First-principles data

## amorphous SiO₂ with a surface fluorine density of 4.1 nm⁻², C atom (bonded to 2 N, and to Si of the surface) of intact adsorbed 1,3-dimethylimidazol-2-ylidene, θ = 0.69 nm⁻²
HSE06 ΔSCF on r2SCAN+rVV10 geometries results
remark: not checked against measurements; one small patch, and a learned potential made the glass; the surface is metastable, as it has a lower form
C 1s core-level shift vs. C bonded to 2 N in gas-phase 1,3-dimethylimidazol-2-ylidene: 2.21 eV

## bare amorphous Al2O3, C atom (in C5H7O2; bonded to 3 H and C; one of 2 alike) of reacted acetylacetone (enol) (split into C5H7O2 (on Al) and H (on O)), coverage 0.90 per nm²
r2SCAN ΔSCF on r2SCAN+rVV10 geometries results
remark: not checked against measurements; one small patch, and a learned potential made the glass; other products may be lower
C 1s chemical shift relative to C bonded to 3 H and C in gas-phase Hacac, mean of 2 such atoms: 0.21 eV
initial-state part of the C 1s shift (relative to C bonded to 3 H and C in gaseous Hacac, a mean over 2 such atoms): 1.05 eV
final-state (screening) part of the C 1s shift (relative to C bonded to 3 H and C in gaseous Hacac, a mean over 2 such atoms): -0.84 eV

## Cu(111) (clean surface), C atom (bonded to H, 2 C and Ru; one of 2 alike) of intact adsorbed tricarbonyl(1,3-cyclohexadiene)ruthenium, θ = 1.14 nm⁻²
RPBE ΔSCF on r2SCAN+rVV10 geometries results
remark: not checked against measurements; partly dissociated, with a bond stretched by over 18%; at best metastable, as a reacted form is lower
core-level C 1s binding-energy shift (relative to C bonded to H, 2 C and Ru in gaseous Ru(chd)(CO)3, a mean over 2 such atoms, after adding the adsorbate-free surface's work function): -1.58 eV

## amorphous HfO2 with 6.7 OH per nm², C atom (in C12H33HfN4; bonded to 2 H, N and C; C-N 1.45 Å, C-C 1.52 Å; one of 3 alike) of reacted Hf(NEtMe)4 (turned into C12H33HfN4 (with H from the slab, on O)), coverage 0.42 per nm²
r2SCAN ΔSCF on r2SCAN+rVV10 geometries results
remark: not checked against measurements; one small patch, and a learned potential made the glass; other products may be lower
C 1s binding energy shift relative to C bonded to 2 H, N and C in gas-phase Hf(NEtMe)4: -0.90 eV
initial-state C 1s CLS referenced to C bonded to 2 H, N and C in Hf(NEtMe)4 vapor: -0.16 eV
C 1s final-state shift ΔEfs, referenced to C bonded to 2 H, N and C in the free Hf(NEtMe)4 molecule: -0.74 eV

## bare Ru(0001), C atom (bonded to 3 H and N) of intact adsorbed HNEtMe, coverage 0.99 per nm²
RPBE ΔSCF on r2SCAN+rVV10 geometries results
remark: not checked against measurements
core-level C 1s binding-energy shift (relative to C bonded to 3 H and N in gaseous HNEtMe, after adding the adsorbate-free surface's work function): -0.82 eV

## unpassivated germanium (100) in the p(2×2) tilted-dimer structure, C atom (in CH2; bonded to 2 H, and to 2 Ge of the surface) of reacted CH2 (inserted into a surface Ge-Ge bond), θ = 0.78 nm⁻²
r2SCAN ΔSCF on r2SCAN+rVV10 geometries results
remark: not checked against measurements; other products may be lower
ΔEB(C 1s) relative to C bound to 4 H in CH₄(g): -2.52 eV
C 1s initial-state shift vs. C bound to 4 H in CH₄(g): 1.57 eV
final-state effect on the C 1s core-electron binding energy shift from C bonded to 4 H in gaseous CH₄: -4.09 eV

## diamond (C), vacancy-sulfur pair (V_C–S_C), charge -2, atom: C with 3 C at 1.51 to 1.52 Å and 1 S at 2.00 Å, 2.0 Å from the defect
HSE06 ΔSCF on r2SCAN geometries results
remark: such values missed their lab check; one k-point can split like atoms by about 0.3 eV
C 1s core-level binding energy shift from the defect-free crystal: -3.52 eV

## bare β-Si₃N₄ (101̄0) surface, C atom (bonded to 2 H, C and S) of intact adsorbed EtSH, θ = 0.76 nm⁻²
HSE06 ΔSCF on r2SCAN+rVV10 geometries results
remark: not checked against measurements; less sure, as electrons probably drifted into a level that the hole pulls down
CLS of C 1s relative to C bonded to 2 H, C and S in ethanethiol vapour: 0.71 eV

## Mo(110) (clean surface), C atom (bonded to 2 H, N and C; one of 4 alike) of intact adsorbed Zr(NEtMe)4, θ = 0.65 nm⁻²
RPBE ΔSCF on r2SCAN+rVV10 geometries results
remark: not checked against measurements
core-level C 1s binding-energy shift (relative to C bonded to 2 H, N and C in gaseous Zr(NEtMe)4, after adding the adsorbate-free surface's work function): -0.69 eV

## bare C54-TiSi2(001), C atom (bonded to 3 H and C; one of 2 alike) of intact adsorbed iPrOH, coverage 0.64 per nm²
r2SCAN ΔSCF on r2SCAN+rVV10 geometries results
remark: not checked against measurements; the thin slab distorts; the surface is metastable, as it has a lower form; the hole is probably overscreened in this small cell
core-level C 1s binding-energy shift (relative to C bonded to 3 H and C in gaseous iPrOH, a mean over 2 such atoms, after adding the adsorbate-free surface's work function): -0.67 eV
final-state (screening) part of the C 1s shift (relative to C bonded to 3 H and C in gaseous iPrOH, a mean over 2 such atoms, after adding the adsorbate-free surface's work function): -1.71 eV

## 4H-SiC/SiO₂ heterostructure formed on the polar faces, C atom (bonded to 1 C at 1.58 Å and 3 Si at 1.91 to 1.95 Å; 1.7 Å from the defect's centre; 3.2 Å into the 4H-SiC from the interface at the C face (000-1) of 4H-SiC) at a Si vacancy (charge +1; spin moment 1 μB; 3.8 Å into the 4H-SiC from the interface at the C face (000-1) of 4H-SiC) in a stack
r2SCAN ΔSCF on HSE06 geometries results
remark: atoms' shifts narrowly missed their lab check; one small model of the interface; the mean of any spin-split line; atoms move off their sites
C 1s BE shift (reference: mean peak position inside defect-free 4H-SiC): 1.21 eV

## amorphous Ta₂O₅ with 4.7 OH groups/nm², C atom (in C6H18N3Ta; bonded to 3 H and N; one of 6 alike) of the adsorbed product of the step O-H* + O-Ta(NMe2)4* → (O)2Ta(NMe2)3* + HNMe2 (earlier: Ta(NMe2)5 binds at O-H and loses NMe2 as HNMe2), θ = 0.79 nm⁻²
HSE06 ΔSCF on r2SCAN+rVV10 geometries results
remark: not checked against measurements; one small patch, and a learned potential made the glass; the surface is metastable, as it has a lower form; the product may have lower forms
carbon 1s core-level binding-energy shift relative to C bonded to 3 H and N in gaseous Ta[N(CH3)2]5: -0.02 eV

## clean hexagonal La₂O₃(0001), C atom (bonded to O and Mo; one of 4 alike) of intact adsorbed Mo(CO)6, θ = 0.83 nm⁻²
PBEsol ΔSCF on r2SCAN+rVV10 geometries results
remark: not checked against measurements; a bond of the surface opens; a little less sure, as it converged slowly
C 1s XPS binding-energy shift w.r.t. C bonded to O and Mo in gas-phase hexacarbonylmolybdenum(0): -2.34 eV